Computed values

1. clean monoclinic HfO2(-111) slab, surface Hf atom (bonded to 6 O, and to C of the adsorbate; 0.8 Å below the adsorbate-free surface's top heavy atom) beside intact adsorbed AlMe3, at a coverage of 0.76/nm²: r2SCAN ΔSCF on r2SCAN+rVV10 geometries (remark: its lab check passed, but had no case like this; its calibration, in a metal, may not carry over; less sure for a transition metal in a compound) Hf 4f7/2 binding energy (referenced to the vacuum level of the adsorbate-free surface, calibrated to one measured line) 21.60 eV